Calculated properties

Task: estimate the r2SCAN+rVV10 result for Al,H-codoped t-HfO2 (P42/nmc) with 6.25% Al on the cation sublattice and 3.12% H on the anion sublattice (fully relaxed Hf30Al2O62H2 supercell, one special quasi-random structure) (remark: the tetragonal cell is distorted, and is tetragonal only on average; the cell is held, and may deform if free).
Answer: effective polar phonon wavenumber 141 cm^-1